{"formula": "CuCdGe2As4", "sg": "I-4", "case": "+2.4% biaxial strain in the (001) plane, other dimensions held", "xc": "WC", "remark": "doubtful: the average over energy may be far from the value at the Fermi level itself, and can even change the other way", "near-Fermi-level density of states (DOS, window half-width ≈ 0.2 eV) [states/eV per atom]": 0.490}